DFT results

RPBE//rev-vdW-DF2 gives the reaction Ni(iPr-amd)2* → Ni(CH3CH(CH2)NC(CH3)NCH(CH3)CH3)(iPr-amd)* + H* on Al/Ni-terminated NiAl(110) precovered with 12.2 Al per nm² (1.64 nm² cell, iPr-amd: N,N'-diisopropylacetamidinate) (remark: the surface itself rearranges) an energy of the transition state relative to the gas-phase reactant of 0.75 eV.
ωB97M(2)//PBE0-D3(BJ) predicts that the gas-phase reaction YCl2(OtBu) → YCl2 + OtBu (remark: not checked against measurements) has a bond dissociation enthalpy at 298 K of 498.6 kJ/mol.
RPBE ΔSCF on r2SCAN+rVV10 geometries gives a Se atom (bonded to 2 H, and to Ru of the surface) of intact adsorbed H2Se on clean Ru(0001) (adsorption density 0.99 nm⁻²) (remark: not checked against measurements; at best metastable, as a reacted form is lower) a core-level Se 3d5/2 binding-energy shift (relative to Se bonded to 2 H in gaseous H2Se, after adding the adsorbate-free surface's work function) of -1.53 eV.
PBEsol on HSE06 geometries gives a Sn_Si center in β-silicon nitride (charge -1, spin 1/2, about Cs symmetry, nucleus: Si with 4 N at 1.67 to 1.76 Å, 3.02 Å from the atom with the most spin, mean of 2 alike) (remark: this charge is never the stable one; the isotropic part lacks core polarization) an isotropic ²⁹Si hyperfine coupling a of 3.35 MHz and an axial ²⁹Si hyperfine coupling b (A∥ = a + 2b) of -1.27 MHz.